Computed values

## CoNi<sub>2</sub>Sc<sub>6</sub> (I4/mcm)
r²SCAN results
net magnetic moment: 0.00 μB/atom